crystal; space group; case; functional; formation energy [eV per atom]
ZnGeI₄; -; atomically thin sheet; PBEsol; -0.61
LiSb₂; No. 205; -; revTPSS; 0.05